DFT results

RbNbTeO<sub>6</sub> (space group Imma) | r2SCAN+rVV10 | magnetic moment 0.00 μB/atom
Mg2In12Sn10PTe23 (space group Imm2) | r2SCAN+rVV10 | magnetic moment 0.00 μB/atom
Ti2Nb2SiB6 (space group P-6m2) | r²SCAN | magnetic moment 0.00 μB/atom
Fe<sub>2</sub>Pd<sub>6</sub>B (space group Fm-3m) | r²SCAN | magnetic moment 0.00 μB/atom
BaLaMgSbO<sub>6</sub> (space group Pc) | PBEsol | magnetic moment 0.00 μB/atom
Cu15TaNb4S20 (space group P-4) | r²SCAN | magnetic moment 0.00 μB/atom
sulvanite Cu3NbTe4 (space group P-43m) | r²SCAN | magnetic moment 0.00 μB/atom
NaOsO<sub>3</sub> (space group P2<sub>1</sub>/m) | r²SCAN | magnetic moment 0.00 μB/atom
LaTa<sub>8</sub>C<sub>8</sub> (space group Cmmm) | r²SCAN (remark: the magnetic order is undecided) | magnetic moment 0.04 μB/atom
Nd<sub>3</sub>Si<sub>6</sub>N<sub>11</sub> (space group P4bm) | r²SCAN (remark: 4f moments left out) | magnetic moment 0.00 μB/atom
Ca<sub>2</sub>LaGa<sub>3</sub>ZrSi<sub>2</sub>O<sub>14</sub> (space group C2) | HSE06 | magnetic moment 0.00 μB/atom
MoSi<sub>2</sub>O<sub>7</sub> (space group Ima2) | r2SCAN+U | magnetic moment 0.00 μB/atom
Ni2FeO4 (space group Fd-3m) | r²SCAN | magnetic moment 0.29 μB/atom
Ca<sub>4</sub>Al<sub>6</sub>S<sub>13</sub> (space group I-43m) | r²SCAN | magnetic moment 0.00 μB/atom
Zn<sub>5</sub>Re<sub>2</sub>N<sub>8</sub> (space group I-4m2) | r²SCAN | magnetic moment 0.00 μB/atom
LiTaTe<sub>2</sub> (space group P6<sub>3</sub>/mmc) | r2SCAN+rVV10 | magnetic moment 0.00 μB/atom
Li<sub>2</sub>CuCl<sub>4</sub> (space group Imma) | r2SCAN+rVV10 (remark: the magnetic order is undecided) | magnetic moment 0.00 μB/atom
Bi<sub>2</sub>Hf<sub>24</sub>Zr<sub>11</sub>Ge<sub>11</sub>O<sub>96</sub> (space group C2) | r²SCAN | magnetic moment 0.00 μB/atom
Y<sub>5</sub>Pd<sub>2</sub>Cu<sub>2</sub> (space group I4/mmm) | r²SCAN (remark: the magnetic order is undecided) | magnetic moment 0.13 μB/atom
Cu<sub>2</sub>ThTi<sub>2</sub>O<sub>7</sub> (space group P4<sub>2</sub>2<sub>1</sub>2) | HSE06 | magnetic moment 0.00 μB/atom
InZr<sub>2</sub>N<sub>2</sub> (space group R3m) | r²SCAN | magnetic moment 0.00 μB/atom
HfMnBi (space group P4/nmm) | r²SCAN | magnetic moment 0.00 μB/atom
Na<sub>12</sub>(CN<sub>2</sub>)<sub>5</sub> (space group C2/m) | r2SCAN+rVV10 | magnetic moment 0.00 μB/atom
CsSbSe<sub>2</sub> (space group P2<sub>1</sub>/c) | r²SCAN | magnetic moment 0.00 μB/atom
PbAl<sub>2</sub>S<sub>3</sub> (space group P-31m) | r²SCAN | magnetic moment 0.00 μB/atom
Fe<sub>9</sub>O<sub>10</sub> (space group P-1) | r2SCAN+U | magnetic moment 0.32 μB/atom
ScPt<sub>5</sub>Ge (space group I4/mmm) | r²SCAN | magnetic moment 0.00 μB/atom
LiTiTa2N4 (space group P-3m1) | r²SCAN | magnetic moment 0.00 μB/atom
PbTa<sub>7</sub>O<sub>19</sub> (space group P-6c2) | r²SCAN | magnetic moment 0.00 μB/atom
LaBi<sub>2</sub>O<sub>4</sub>I (space group P4/mmm) | r²SCAN | magnetic moment 0.00 μB/atom
NaTh2Ga2Ge2N2 (space group P-3m1) | r²SCAN | magnetic moment 0.00 μB/atom
PrFeGe2O7 (space group P21/c) | r2SCAN+U (remark: 4f moments left out) | magnetic moment 0.00 μB/atom